{"compound": "Ba2IrC6", "space_group": "Fm-3m", "method": "SCAN", "remark": "doubtful: it includes the strain energy of another functional's geometry", "heat of formation [eV atom⁻¹]": 1.6}
{"compound": "HfAlN", "space_group": "#129", "method": "BEEF-vdW", "remark": "without LO-TO splitting", "highest phonon wavenumber at q = 0 (without LO–TO splitting) [cm^-1]": 511}
{"compound": "HfFe₆Ir", "space_group": "#123", "method": "DFT (r2SCAN)", "V/N [Å^3/atom]": 13}
{"compound": "Ce₂Ni₄InSi₃", "space_group": "#115", "method": "DFT-PBEsol", "heat of formation [eV atom⁻¹]": -0.7}
{"compound": "FeCoPd₆", "space_group": "#123", "system": "biaxial ε_∥ = -1.5%, (001) plane", "method": "DFT (r2SCAN)", "magnetic moment per atom [μ_B/atom]": 1.0}
{"compound": "Mo₄Ru₃Ni₃", "space_group": "#156", "method": "MS0", "density of states within about 0.2 eV of the Fermi energy [states/eV per atom]": 1.143}
{"compound": "Nb₃TiSi₂Sn₂", "space_group": "#164", "system": "P3̄m1 chemical order, 5% hetero-pairs", "method": "MACE-MPA-0 (machine-learned potential)", "heat of formation [eV atom⁻¹]": -0.3}
{"compound": "Li2PbF6", "space_group": "R3", "method": "PET-MAD-S 1.6 (machine-learned potential)", "Voigt–Reuss–Hill shear modulus [GPa]": 20.03, "Young's modulus (Voigt–Reuss–Hill average) [GPa]": 49.77, "elastic stiffness coefficient c11 [GPa]": 68.24, "elastic stiffness coefficient c12 [GPa]": 22.49, "elastic stiffness coefficient c13 [GPa]": 16.27, "elastic stiffness coefficient c33 [GPa]": 48.79}